When the reaction Co(acac)* → Co(CH3C(O)CHC(CH2)O)* + H* on Al/Co-terminated CoAl(110) (acac: acetylacetonate) is calculated with rev-vdW-DF2 (remark: the program warned about an electronic state), the r(C···H) of the scissile bond in the transition structure is 1.47 Å, the magnitude of the TS imaginary frequency with the slab atoms held fixed is 952 cm⁻¹, the q_Bader(ads) at the TS is -0.78 e and the ZPE difference between transition state and initial state is -0.12 eV.